Simulation summary

According to PBEsol on HSE06 geometries, Zn on Al's site next to interstitial Cu in α-Al2O3 (space group R-3c) (charge +1, spin 1/2, about C1 symmetry, nucleus: Cu with 6 O at 1.95 to 2.09 Å, 1 Zn at 2.18 Å and 1 Al at 2.28 Å, part of the defect and with the most spin) (remark: transition-metal guests' couplings missed their lab check; the orbital term is left out, and may be large) has an axial ⁶³Cu hyperfine coupling b (A∥ = a + 2b) of -219 MHz. According to DD-PBE0 on HSE06 geometries, Hf on Si's site next to interstitial Cu in α-quartz SiO2 (space group P3221) (charge +2, spin 1/2, about C1 symmetry, nucleus: Cu with 4 O at 1.89 to 2.24 Å, part of the defect and with the most spin) (remark: transition-metal guests' couplings missed their lab check; the orbital term is left out, and may be large) has an axial ⁶³Cu hyperfine coupling b (A∥ = a + 2b) of 300 MHz. At the PBEsol on HSE06 geometries level, the S_O-Cu_Zn associate in zinc monoxide (charge +1, spin 1, about Cs symmetry, nucleus: Cu with 3 O at 1.88 to 1.90 Å and 1 S at 2.24 Å, part of the defect and with the most spin) (remark: transition-metal guests' couplings missed their lab check; another electronic state than HSE06's; the orbital term is left out, and may be large) shows an axial ⁶³Cu hyperfine coupling b (A∥ = a + 2b) of -14.8 MHz. At the r²SCAN on HSE06 geometries level, a Cu_Ge center in germanium (at the measured lattice, charge -1, spin 1, about C3v symmetry, nucleus: Cu with 4 Ge at 2.31 to 2.35 Å, part of the defect and with the most spin) (remark: transition-metal guests' couplings missed their lab check; the ground state is unsure; probably depends on the cell's size; sensitive to the k-mesh; rough, as it's sensitive to the k-mesh; the orbital term is left out, and may be large) shows an axial ⁶³Cu hyperfine coupling b (A∥ = a + 2b) of -24.1 MHz.